PBEsol gives a neutral Cu vacancy defect (site 3 of 4) in tetragonal IrCu$_{7}$ (space group P4/mmm) (32-atom supercell, Cu-rich conditions) a ΔE$_{f}$ of 1.6 eV.